Within PBE+SOC, Ba3Zr2Te7 (I4/mmm) is found to have a density of states within about 0.4 eV of the Fermi energy of 0.227 states/eV per atom.
NbTaTiC₃ (#164) (ordering with P3̄m1 symmetry, 33% of pairs unlike) was studied in SCAN, where its density of states within about 0.4 eV of the Fermi energy equals 0.298 states/eV per atom.
Ni₅CoO₆ (#164) was studied in PBEsol, where its density of states within about 0.4 eV of the Fermi energy equals 0.310 states/eV per atom, its electron spin polarization in an energy window around EF equals -57.81 % and its maximum site-projected spin moment equals 2.330 Bohr magnetons.
Zr₂TiHfSe₈ (#21) was studied in PBE, where its density of states within about 0.4 eV of the Fermi energy equals 0.234 states/eV per atom.
Ruddlesden–Popper Co₂Sr₃O₅Cl₂ (-0.75% strain applied along the [110] axis) was studied in PBE+D3(BJ), where its density of states within about 0.4 eV of the Fermi energy equals 0.574 states/eV per atom, its electron spin polarization in an energy window around EF equals -67.15 %, its strain energy equals 0.456 meV per atom and its uniaxial stress (+ tensile, − compressive) equals -1.310 GPa.
TlTi5Se8 (C2/m) (at 1 GPa) was studied in PBE, where its density of states within about 0.4 eV of the Fermi energy equals 0.702 states/eV per atom.
SnHfSe₄ (#74) was studied in PBEsol, where its density of states within about 0.4 eV of the Fermi energy equals 0.244 states/eV per atom.
Within TPSS, WMo3 (C2/m) (R-3m order) is found to have a density of states within about 0.4 eV of the Fermi energy of 0.600 states/eV per atom.
Ni₄Pt (#12) (spin polarization neglected) was studied in PBE (remark: doubtful), where its density of states within about 0.4 eV of the Fermi energy equals 1.967 states/eV per atom.
C14 ZrMn2 (P63/mmc) (+1.5% uniaxial strain along [11-20]) was studied in PBE, where its density of states within about 0.4 eV of the Fermi energy equals 1.248 states/eV per atom, its electron spin polarization in an energy window around EF equals 13.23 % and its maximum site-projected spin moment equals 0.921 Bohr magnetons.
Within PBE, NbTa₄TiC₆ (#8) (uniaxial strain ∥ [010]: -4.5%, transverse dimensions constant) is found to have a density of states within about 0.4 eV of the Fermi energy of 0.304 states/eV per atom, a strain energy of 45.62 meV per atom and a uniaxial stress (+ tensile, − compressive) of -30.47 GPa.
Ni₃PtSi₄ (#6) (under biaxial strain of -1.6% in the (001) plane) was studied in PW91, where its density of states within about 0.4 eV of the Fermi energy equals 0.289 states/eV per atom.